Formula & Case & Theory & Remark & Smallest-magnitude principal value of the ¹¹⁵In hyperfine tensor [MHz] & Principal ¹¹⁵In hyperfine coupling constant of intermediate magnitude [MHz] & ¹¹⁵In hyperfine A-tensor eigenvalue with the largest absolute value [MHz] \\
\hline
bixbyite indium(III) oxide & point defect P_O, charge +2, spin 1/2, about C1 symmetry, nucleus: In with 5 O at 2.09 to 2.22 Å and 1 P at 2.64 Å, 2.64 Å from the atom with the most spin & HSE06 & this charge is never the stable one; the isotropic part lacks core polarization & 30.3 & 32.6 & 75.0 \\